Computed values

- strontium tin oxide (Sr4Sn4O11) (No. 6), Pb substituting for Sn (5-fold site), with 25% lead: PBE0 theoretical largest energy gap near the Fermi level 2.162 eV, theoretical occupied-unoccupied gap 2.162 eV
- MnFrO6At (No. 149): HSE06 (remark: not the ground state; doubtful) theoretical largest energy gap near the Fermi level 1.973 eV
- K2CaSn2S4 (C2/m), neutral S vacancy (5-fold site), 27-atom cell: SCAN0 theoretical largest energy gap near the Fermi level 2.352 eV, theoretical occupied-unoccupied gap 2.352 eV
- beryllium zinc telluride (BeZn3Te4) (No. 215), Cd substituting for Zn, 1 out of 12: HSE06 theoretical largest energy gap near the Fermi level 2.612 eV, theoretical occupied-unoccupied gap 2.612 eV
- Ga4As3Bi (No. 215): HSE06 theoretical largest energy gap near the Fermi level 0.259 eV, theoretical occupied-unoccupied gap 0.259 eV
- RbKSb2S4 (C2): OFR2 theoretical largest energy gap near the Fermi level 1.616 eV, theoretical occupied-unoccupied gap 1.616 eV
- B-type Y2O3: DD-r2SCANH theoretical largest energy gap near the Fermi level 6.708 eV, theoretical occupied-unoccupied gap 6.708 eV [expt.: Y2O3 (Ia-3): band gap 5.6 eV (approximate value)]
- Li2BaSiTe4 (I-42m): HSE06 theoretical largest energy gap near the Fermi level 1.421 eV, theoretical occupied-unoccupied gap 1.421 eV